{"compound": "Ca2LaInN", "space_group": "P4/mmm, no. 123", "method": "PET-MAD-S 1.6 (machine-learned potential)", "bulk modulus B [GPa]": 60}
{"compound": "TaSn3S5Se3", "space_group": "Pm, no. 6", "method": "vdW-DF-cx", "remark": "doubtful: it includes the strain energy of another functional's geometry", "formation enthalpy [eV per atom]": -0.58}
{"compound": "Ta4AuIn3", "space_group": "P4/mmm", "method": "optB88-vdW", "average DOS within approximately ±0.2 eV of the Fermi level [states/eV per atom]": 0.574}
{"compound": "RbIBr2", "space_group": "P63/mmc, no. 194", "method": "PBEsol", "elastic constant C44 [GPa]": -0.20}
{"compound": "InAlAsSb", "space_group": "Pmm2, no. 25", "system": "(100)-plane biaxial strain: -2.4%", "method": "HSE06", "calculated band gap [eV]": 1.04}
{"compound": "CdZn2SeTe2", "space_group": "P2, no. 3", "system": "under uniaxial strain of +1.2% in the [010] direction", "method": "HSE06", "calculated Eg (direct) [eV]": 1.176, "E_strain [meV per atom]": 0.761, "applied uniaxial stress (σ > 0 for tension) [GPa]": 0.788}
{"compound": "AsSCl", "space_group": "P21/m, no. 11", "method": "vdW-DF3-opt1", "formation enthalpy [eV per atom]": -0.52}
{"compound": "BaSr2AlO", "space_group": "P4/mmm, no. 123", "system": "fixed BaSr2InO cell", "method": "HSE06", "calculated band gap [eV]": 0.00}
{"compound": "Nb2MoZn", "space_group": "P4/mmm, no. 123", "method": "optB88-vdW", "lowest zone-center optical phonon frequency (negative if imaginary) [cm-1]": 132.7}
{"compound": "Sc2BiSbO8", "space_group": "Immm, no. 71", "method": "TPSS", "remark": "doubtful: it includes the strain energy of another functional's geometry", "formation enthalpy [eV per atom]": -2.19}
{"compound": "ZnAgCl3", "space_group": "P-31m, no. 162", "method": "SevenNet-0 (machine-learned potential)", "lowest zone-center optical phonon frequency (negative if imaginary) [cm-1]": 37.25}
{"compound": "LaPt", "space_group": "P63/mmc, no. 194", "method": "rSCAN", "average volume per atom [A^3/atom]": 26.6}